ωB97X-D3(BJ) run on transition state of the gas-phase protolysis Al(CH3CH(CH3)O)(CH3)2 + CH3SH → Al(CH3S)(CH3)2 + CH3CH(CH3)OH, singlet path finished: length of the Al-O bond being cleaved = 1.84 Å, Mayer bond order of the breaking Al–O bond = 0.73, length of the H-S bond being cleaved = 1.55 Å, Mayer bond order of the breaking H–S bond = 0.61, length of the forming Al–S bond = 2.41 Å, Al–S Mayer bond order (forming bond) = 0.63